| Crystal | Symmetry | Functional | Bulk modulus [GPa] |
|---|---|---|---|
| WAlN2 | P3m1 | MACE-MPA-0 (machine-learned potential) | 229 |